La3GaSe2 (space group Fddd, No. 70), neutral Ga-site vacancy (V_Ga) by r²SCAN+rVV10 → ΔM_tot per vacancy 0.00 μ_B
Y6WO12 (space group R-3, No. 148) by QSGW → QSGW direct band gap 6.29 eV
Pd13Si2 (space group P-1, No. 2) by r²SCAN → formation energy per atom -0.30 eV/atom
(10-12) Mg9Sn5 surface (space group P63/m, No. 176) by r²SCAN (remark: on (10−12), C next to Mg, H to Mg and Sn) → DFT-r2SCAN reaction barrier for CH4 dissociation from the adsorbed molecular precursor 1.70 eV, ΔE‡_diss from CH4(g) (r²SCAN) 1.61 eV, r²SCAN co-adsorption energy of adjacent CH4 fragments 0.84 eV, r2SCAN saddle-point energy for CH4 dissociation 1.61 eV
Tb5Ag2Bi (space group I4/mcm, No. 140) by r²SCAN → density 9.25 g/cm³, formation energy with respect to competing phases 16 meV per atom, DOS at the Fermi level 0.85 per eV per atom
La24BiGa7O48 (space group Cm, No. 8) by r²SCAN, harmonic → minimum optical phonon frequency at q = 0 (r2SCAN, imaginary given as negative) -34 cm^-1, r2SCAN maximum zone-center phonon frequency without the nonanalytic correction 649 cm^-1, lowest wavenumber of the cell-doubling phonons calculated with r2SCAN (negative if imaginary) -41 cm^-1, softest unstable phonon frequency calculated with the r2SCAN functional (negative, or 0 if there is none) -41 cm^-1, max. phonon freq. (r2SCAN) 650 cm^-1
(110) Mg4Cd11SnTe16 surface (space group I-42m, No. 121) by r²SCAN (remark: perhaps lowered by a distortion) → specific surface energy 0.48 J m-2
MnCr8Hf7F48 (space group P-1, No. 2) by r²SCAN+U → density 4.48 g/cm³, formation energy with respect to competing phases 50 meV per atom, DOS at the Fermi level 0.30 per eV per atom
Y4AuO4(PO4)3 (space group P1) by HSE → computed lowest direct bandgap 2.28 eV
La3Sb2S (space group Fddd, No. 70) by r²SCAN+rVV10 → cell volume per atom 31.5 Å^3/atom
(0001) HfZr3N2 surface (space group P-3m1, No. 164) by r²SCAN → work function 4.36 eV
SrZnO2 (space group Pnma) by r²SCAN+rVV10 → electron effective mass for density of states calculations 0.34 m₀, density of states effective mass of holes mdh 6.99 m₀, minimum energy separation to the next conduction band for states near the CBM 1.26 eV, electron effective mass in the lightest direction 0.31 m₀, effective electron mass mn* in the direction of largest mass 0.39 m₀, splitting between the spin-up and spin-down conduction band minima 0.00 eV
MnTa2Te6 (space group C2/m, No. 12) by r²SCAN+rVV10 → cell volume per atom 26.9 Å^3/atom
PrBi7Ti6O24 (space group P1, No. 1) by r²SCAN → shear modulus 56 GPa, Young's modulus E 139 GPa
Mg2ZrRh3 (space group P-3m1) by r²SCAN (remark: 58% if the elements aren't told apart) → Wulff area ratio A_{hkl}/A_total for the dominant form 30 %
Ag16Hg8CrSi7O32 (space group P1, No. 1) by HSE → computed bandgap 1.06 eV